Calculations on ScGeH [Cmcm] with r2SCAN yield a logarithmic mean energy of the phonons that couple of 25.2 meV, a London penetration depth without defects in r2SCAN of 65 nm, a coherence length without defects in r2SCAN of 1104 nm and a product of λ and the phonons' mean square energy in r2SCAN of 939 meV².

Calculations on hexagonal PdDySb [P6₃mc, hexagonal] with PBEsol, harmonic yield a top of the phonon spectrum by PBEsol of 182 cm⁻¹, a most imaginary phonon (negative, or 0 if there is none) by PBEsol of 0 cm⁻¹, a lowest optical phonon at Γ (negative if imaginary) by PBEsol of 79 cm⁻¹, a mean frequency of Sb's vibrations by PBEsol of 136 cm⁻¹, a root-mean-square displacement of Sb along one axis at 298 K by PBEsol of 0.076 Å and a root-mean-square displacement of Sb along one axis at 0 K by PBEsol of 0.0345 Å.